Computed values

| formula | symmetry | method | formation energy [eV per atom] | lab value |
|---|---|---|---|---|
| triclinic La₂AgCuW₄O₁₆ | P1, no. 1 | DFT-HSE06 | -2.30 | - |
| tetragonal Ga₂VO₄ | P4₁22, no. 91 | r2SCAN+U | -2.19 | - |
| monoclinic CuTaO₃ | C2/m, no. 12 | DFT-HSE06 | -2.20 | - |
| monoclinic Ti₆VGa₅ | P2/m, no. 10 | DFT-r2SCAN | -0.46 | - |
| BiCuTe2 | Pnma | r2SCAN+rVV10 | -0.14 | BiCuTe2 (phase not stated): formation enthalpy -61.3 kJ/mol (298 K, EMF) |
| trigonal ZrGe₂O₆ | P3̄1m, no. 162 | HSEsol | -2.42 | - |
| monoclinic NiMnV₄O₁₂ | C2, no. 5 | r2SCAN+U | -2.22 | - |
| Mg8Hg3RhS12 | P1 | DFT-r2SCAN | -1.12 | - |